Simulation summary

With r²SCAN, we obtain for ordered CsK0.5Rb0.5PtC2 [Cm] (-3% biaxial strain in the (010) plane) a strain energy per atom of 27.77 meV/atom and a half-trace of the in-plane stress tensor (compression negative) of -5.677 GPa.